DFT results

CdZnSe2 (P3m1), -2.4% biaxial strain in the (0001) plane by PBEsol → lowest optical phonon at the zone centre (negative if imaginary) 38.68 cm⁻¹
PtAu2Ni4 (Cmmm) by MACE-MPA-0 (machine-learned potential) → lowest optical phonon at the zone centre (negative if imaginary) 25.41 cm⁻¹
lanthanum rhodium gallium silicide LaRhGa<sub>4</sub>Si<sub>2</sub> (#123) by HSE06 → lowest optical phonon at the zone centre (negative if imaginary) 68.30 cm⁻¹
B2 AgSc (Pm-3m), -1% biaxial strain in the (001) plane by PBEsol → lowest optical phonon at the zone centre (negative if imaginary) 168.8 cm⁻¹
Cd<sub>2</sub>Ag<sub>3</sub>SbO<sub>6</sub> (#12) by MACE-MPA-0 (machine-learned potential) → lowest optical phonon at the zone centre (negative if imaginary) 31.84 cm⁻¹
MnSnPAs (I212121) by PET-OMat-S (machine-learned potential) (remark: not the ground state; doubtful: it relaxed to a cell whose proportions differ from the given one's by over 8%) → lowest optical phonon at the zone centre (negative if imaginary) 60.90 cm⁻¹
SnMg<sub>2</sub>SiN<sub>4</sub> (#121) by MACE-MPA-0+D3(BJ) (machine-learned potential) → lowest optical phonon at the zone centre (negative if imaginary) 179.1 cm⁻¹
UCoSn5 (P4/mmm) by PBEsol → lowest optical phonon at the zone centre (negative if imaginary) 60.49 cm⁻¹
intermetallic Rh<sub>3</sub>Co<sub>4</sub>Ag (#8) by PET-OMat-S (machine-learned potential) → lowest optical phonon at the zone centre (negative if imaginary) 82.59 cm⁻¹
chromium silicide Cr<sub>3</sub>Si (#225) by LDA → lowest optical phonon at the zone centre (negative if imaginary) 185.2 cm⁻¹
Sc4Cu3Pd (Cmmm) by PET-OMat-S (machine-learned potential) → lowest optical phonon at the zone centre (negative if imaginary) 60.35 cm⁻¹
α-KrF<sub>2</sub> (#139), pressurized to 1 GPa by rVV10 → lowest optical phonon at the zone centre (negative if imaginary) 154.2 cm⁻¹